DFT results

* LiTaCoAl(110) (F-43m), 12.5 Å thick layer: r2SCAN work function 3.48 eV
* CrNiN2 (I-42d), (110) surface, 7.6 Å film: PBEsol work function 5.20 eV
* Pd2Te, (001)-oriented film, approx. thickness 12 Å, Pt instead of the outermost Pd: r2SCAN work function 4.87 eV
* Pd2Al(001) (I4/mmm), 14.8 Å thick layer: HISS work function 4.76 eV
* Co5NiAl6 (P2/m), (100) surface, 18.0 Å film: PBEsol work function 4.90 eV
* Pd3Au2In2Sn(11-20) (R3m), 11.1 Å thick layer: r2SCAN work function 4.52 eV
* TiPdSi(110) (Pnma), 4.8 Å thick layer: PBEsol work function 4.58 eV
* ZrAuIn(11-20) (P6_3mc), 4.6 Å thick layer: PBEsol work function 4.41 eV
* HfWO4, (100)-oriented film, ~10 Å slab cut parallel to {110} of the tetragonal parent structure, with S occupying the outermost O sites: PBEsol work function 5.24 eV
* TiFeIrGa(110) (F-43m), 6.3 Å thick layer: r2SCAN (remark: doubtful) work function 4.66 eV
* CdSn4Se5, (001)-oriented film, approx. thickness: 15 Å, orientation: {100} (parent cubic basis), substitution: Te for outermost Se: vdW-DF3-opt1 (remark: doubtful) work function 4.34 eV
* MgTi2C (R3m), (11-20) surface, 6.1 Å film: HSE06 work function 3.26 eV
* SrRhZn, (100) film, about 9 Å thick (on the ordered crystal's own axes): r2SCAN work function 3.03 eV
* Zr3TiRh4(110) (P4/mmm), 11.0 Å thick layer: PBEsol work function 4.09 eV
* CaAg4Zn2(101) (I4/mmm), 12.5 Å thick layer: HSE06 work function 4.06 eV
* TiCo6Si6 (P6/mmm), (10-11) surface, 3.6 Å film: HSE06 work function 4.86 eV
* V3Al(110) (P4/mmm), 4.3 Å thick layer: r2SCAN work function 4.78 eV
* Ca2GaSi(010) (Amm2), 4.4 Å thick layer: vdW-DF-cx work function 1.05 eV
* HfZr2TiTe8 (P2/m), freestanding sheet, N = 2 layers: rev-vdW-DF2 work function 5.09 eV
* TiTaMo4(010) (Cmmm), 14.3 Å thick layer: PBEsol work function 4.08 eV
* Pt2CuZn (R-3m), (11-20) surface, 5.5 Å film: PBEsol work function 4.82 eV
* Cr2C(11-20) (R-3m), 5.5 Å thick layer: HSE06 work function 4.10 eV
* Sc3ZnAl3Ge2 (P-62m), (10-10) surface, 17.6 Å film: PBEsol work function 3.45 eV
* FeNiTe (P-3m1), freestanding sheet, N = 2 layers: HSEsol (remark: doubtful: this k-mesh is coarse for a metal) work function 4.57 eV
* Sb2Te5, neutral antimony vacancy (V_Sb) in a sheet, 35-atom host supercell: HSE06 work function 4.27 eV
* SrLaGe4(100) (I-4m2), 6.7 Å thick layer: PBEsol work function 3.49 eV
* YScCu, (110)-oriented film, about 12 Å thick, orientation given in the ordered crystal's axes, with zinc in place of the outermost copper: BLYP work function 2.10 eV
* Zr5Ga3 (I4/mcm), (101) surface, 11.9 Å film: PBEsol work function 3.75 eV
* VPd2Cu(110) (P4/mmm), 5.8 Å thick layer: r2SCAN work function 4.72 eV
* MgTi4N5 (Immm), (001) surface, 22.4 Å film: r²SCAN+rVV10 work function 3.26 eV
* MoPd8(110) (I4/mmm), 11.6 Å thick layer: PBEsol work function 4.97 eV
* V3Cr4(11-20) (R3m), 8.1 Å thick layer: r2SCAN work function 4.82 eV